Calculated properties

Zr2CrMnCo2 [Cmcm] was studied in HSE06 hybrid DFT (remark: doubtful: the cell isn't fully relaxed), where its heat of formation equals 0.00 eV per atom.

Within TASK, Al6Se5S [P3m1] (at 2 GPa) (remark: doubtful) is found to have an effective mass of electrons of 0.48 m0.